DFT results

We ran r2SCAN on NiAs-type AlAs (P63/mmc) (-2% biaxial strain in the (0001) plane) and found that its density of electronic states g(E) within roughly 0.2 eV on either side of the Fermi level is 0.192 states/eV per atom, its mean Fermi speed is 6.149 10⁵ m/s and its ⟨σ∥⟩ (tension positive) is -3.442 GPa. When C5Hf2Nb2W (R3m) (R3m ordering, 20% unlike pairs) is calculated with r2SCAN, the mean atomic volume is 11.5 Å3/atom. We ran PET-OMat-S (machine-learned potential) on PbMnCdF6 (P312) and found that its K0 is 59 GPa. We ran MACE-MPA-0 (machine-learned potential) on ZnB2O4 (I4/m) and found that its second-order elastic constant C44 is 10.71 GPa, its Poisson's ratio νH in the Hill approximation is 0.168, its longitudinal wave velocity of the polycrystalline aggregate is 5.101 km/s, its transverse sound velocity vt of the polycrystalline aggregate is 3.223 km/s and its Debye temperature derived from elastic moduli is 482.3 K. When a sheet of HfO2 is calculated with LDA, the electron affinity (EA) is 3.30 eV. When ordered W0.25Mo0.75S1.75Te0.25 (P3m1) is calculated with PBEsol+DMFT, the long-time d-shell moment in the paramagnet (maximum over sites) is 0.000 μB and the maximum instantaneous local moment of a d shell is 1.750 μB. We ran r2SCAN+D4 on ordered Cd0.25Zn0.75O (R-3m) and found that its effective mass of electrons is 0.19 mₑ. We ran HSE06@PBE on Mg2O3Zn (I4/mmm) and found that its calculated energy gap is 4.33 eV. When Hf2Ni2Pd2Sb4Ti (Pm) (P = 4 GPa) is calculated with r2SCAN, the distance from antimony to the furthest atom in its first coordination sphere is 3.063 Å and the volume change is -3.143 %. When Al8CoNiRh6 (I4/mmm) is calculated with MN12-L, the calculated energy gap is 0.00 eV. When Ag7Pt (C2/m) is calculated with EAM (force field), the mean atomic volume is 16.5 Å3/atom. We ran TPSS on Al6BP8Sc (P3m1) and found that its calculated minimum direct band gap is 0.896 eV. We ran revM11 on AgAuK2P2Rb2 (Pm) and found that its calculated energy gap is 5.71 eV. When C2H4As4 (Cc) is calculated with TM (remark: doubtful: it includes the strain energy of another functional's geometry), the E_form is 0.08 eV per atom. When ordered ZnSn0.5Ge0.5WO6 (P-3) is calculated with HSE06, the calculated energy gap is 3.84 eV. We ran vdW-DF2 on Co2S (Cmcm) and found that its density of electronic states g(E) within roughly 0.2 eV on either side of the Fermi level is 1.203 states/eV per atom.